When rhombohedral NpHfN$_{2}$ [R$\bar{3}$m] is calculated with r2SCAN, the ΔH$_{f}$ is -1.8 eV/atom. When hexagonal Ti$_{5}$ZnSb$_{3}$ [P6$_{3}$/mcm] is calculated with r2SCAN, from the optical spectrum, the Drude plasma energy ħω_p is 2.32 eV. We ran r2SCAN+rVV10 on monoclinic Sr(SCN)$_{2}$ [C2/m] and found that its minimum optical phonon frequency at q = 0 is 80 cm-1 and its highest Γ-point phonon frequency including LO–TO splitting is 2151 cm-1. When Zr2TiS4 [C2/m] is calculated with PBEsol, the ρ is 4.66 g/cm³ and the total density of states (TDOS) at E$_{F}$ is 0.64 per eV per atom.